B-Nb₂O₅ (C2/c, No. 15), Nᵢ defect / r2SCAN (remark: the guest may have taken a host atom's site; this charge state isn't settled) / shortest N–O separation, defect charge +5: 1.25 Å